First-principles data

non-crystalline In–Ga–Zn oxide with [In]:[Ga]:[Zn] = 5:1:3, O atom (bonded to 1 In, 1 Ga and 1 Zn; 1.79 Å from the defect) at interstitial H (charge +1; as a hydroxyl; nearest metals Ga at 2.5 Å, In at 2.6 Å, In at 2.6 Å, In at 2.9 Å and In at 3.1 Å) by r2SCAN (remark: such values missed their lab check; a learned potential made the glass) => quadrupole coupling C_Q of ¹⁷O -4.06 MHz, field-gradient asymmetry η 0.45